Calculated properties

Within DFT-LDA, ordered MoS0.5Te1.5 (P3m1) (ε_biax = -1% in the (0001) plane) is found to have a hole effective mass mh* harmonically averaged over directions of 1.290 m_0.

Within optB86b-vdW, InBN2 (P-6m2) is found to have a formation energy from the elements of 1.1 eV atom⁻¹.

NbV3Se8 (C2/m) was studied in GGA-PBEsol, where its electronic density of states near the Fermi level (within about 0.4 eV) equals 0.577 states/eV per atom, its near-EF spin polarization equals 30.64 % and its maximum local spin moment equals 1.251 μ_B.

NiCuB (Fdd2) was studied in GGA-PBE, where its maximum local spin moment equals 0.000 μ_B.